compound, case, theory, Hirshfeld spin population per hydroxo ligand
gaseous SbO(OH)2, name: dihydroxooxoantimony, ωB97X-D3(BJ), 0.02